First-principles data

Within PBEsol (partly with r²SCAN force constants) + T-matrix and Boltzmann transport, Ca on Si's site in zinc-blende GeSi (F-43m) (ordered model, neutral, Ca relaxed off the site) (remark: the same calculation in r2SCAN missed its lab check; rough, as it's largely extrapolated to long waves; rough, as its electronic state depends on the k-points; the real, disordered material conducts heat much less well; rough, as an atom is too loosely held to be harmonic; rough, as it relaxed to another structure than r2SCAN's; that move may be an artifact of one k-point; rough, as its distortion may be an artifact of one k-point; sensitive to a small gap between the defect's levels) is found to have a lattice thermal conductivity at 300 K (1e21 defects/cm³) of 5.59 W/(m K).
Within r²SCAN + T-matrix and Boltzmann transport, Ag at the Al position (Ag(Al)) in alpha-alumina (q = -2, Ag relaxed off-site, no electron–phonon scattering, defect density 1e20 cm⁻³, isotropic average) (remark: this method missed its lab check on dopants that give free carriers; may not be converged in the phonon mesh) is found to have a lattice thermal conductivity at 300 K (with only the defect's mass change) of 30.9 W/(m K).
Au at the Sn position (Au(Sn)) in rutile tin dioxide (direction-averaged, q = +1, n_def = 1e20 cm⁻³, carrier-phonon scattering not included) was studied in HSE06 (partly with r²SCAN force constants) + T-matrix and Boltzmann transport (remark: the same calculation in r2SCAN missed its lab check on dopants that give free carriers; the defect's scattering is probably a little low), where its lattice thermal conductivity at 300 K (with only the defect's force-constant change) equals 42.1 W/(m K).
Within r²SCAN + T-matrix and Boltzmann transport, Co on Al's site in zinc-blende AlP (F-43m) (charge -1, 3 unpaired electrons, no free-carrier scattering, 1e20 defects/cm³) (remark: this method missed its lab check on dopants that give free carriers; leaves out scattering by the defect's spin or reorientation) is found to have a lattice thermal conductivity at 300 K (with only the defect's mass change) of 72.6 W/(m K).